- LaSc3Se6 (P21/m): r²SCAN+rVV10 energy cost of the most favourable interchange of two atoms of different species 0.97 eV
- (01-18) Ti4C3N surface (R-3m): r2SCAN (remark: on (01−18), O next to Ti, H to C) r2SCAN energy of H2O fragments coadsorbed on neighboring sites -0.78 eV